With PET-OMat-S (machine-learned potential), we obtain for In substituting for Pt (next to 3 Se and 3 Te) in Pt5Se6Te4 in P-3m1 (1 in 20) (remark: doubtful: it includes the strain energy of another functional's geometry) a substitution energy of 0.60 eV.